First-principles data

Crystal & Functional & Remark & Shortest Rh-Rh distance [Å] \\
\hline
Σ77 (8-23)[11-2] symmetric tilt grain boundary in fcc Rh & r²SCAN & a lower structure may exist & 2.33 \\